DFT results

RPBE on rescaled r2SCAN geometries gives a free-standing [010] NW (diameter 1.32 nm) of TiSi2 (Fddd, #70) (bulk lattice parameters ordered a < b < c, periodic unit Ti27Si54 with 81 atoms) (remark: not checked against measurements; partly reconstructed from the ideal cut) a formation energy per atom relative to the parent bulk crystal at 0 K of 0.451 eV per atom and an excess energy per unit nominal surface area at 0 K of 1.68 J/m².